Si(100) (2×1) reconstructed surface with every dimer atom capped by one H, full inhibitor layer of acetylacetone (enol) (bound by Hacac + H* → C5H7O2* + H2), 1.18 nm² supercell, coverage of 3.4 molecules/nm² | HSE06-D3(BJ)//r2SCAN+rVV10 (remark: r2SCAN+rVV10 missed its lab check on layers' densities and losses; this layer may not form) | mean reaction energy per molecule -0.25 eV | reaction energy of re-inserting the least stable molecule into the layer -0.14 eV